Simulation summary

DFT (r2SCAN) run on interfacial H in the Mo(110)/N-TaN(0001) coincidence interface (N-terminated TaN, WC structure type), 1.05 nm² of interface per solute atom, surface cell ratio 15:14, relative rotation 0.4°, residual TaN strain 1.4% / -0.7% (remark: not checked against measurements; an idealized interface, with no sites tried inside the TaN; the fracture surfaces are metastable) finished: free-surface segregation energy from an interstitial site in bulk Mo (negative if bound) (solute on the TaN fracture surface) = -1.88 eV